HSE03 predicts that the (010) surface of Ca2CdSb2 in Pnma (9.2 Å film) has an ionisation energy of 4.25 eV.
r2SCAN predicts that a silver substitutional on calcium (Ag_Ca) in K2NiF4-type Ca2SiO4 (1/10 substitution) has a net μ_spin per cell of 1 μB and a max. atomic spin moment ms of 0.292 μB.